According to vdW-DF-cx, FeNiB (Ima2, no. 46) has a computed Eg of 0.00 eV.